DFT results

- Al5P3Sb2 (space group #44): GGA-PBEsol transverse acoustic velocity vT in polycrystalline form 3.369 km s⁻¹, Debye temperature (elastic) 389.6 K
- ZnBa2H6 (space group #164), biaxially strained by +2.4% in the (0001) plane: r2SCAN+D4 volume 13.6 Å3/atom